Computed values

[r2SCAN + Landauer transport] Cl at the Σ5 symmetric tilt GB in bcc Mo with boundary plane (210) and tilt axis [001], substitutional (Mo replaced), solute loading 1.13 atoms per nm² (remark: this method missed its lab check on pure metals' clean boundaries; may not be converged): specific resistance added to the clean boundary's = -0.045 fΩ m², specific resistance = 0.901 fΩ m², mean electron reflection probability = 52.2 %, Landauer conductance per area = 0.5795 ×10¹⁵ S/m²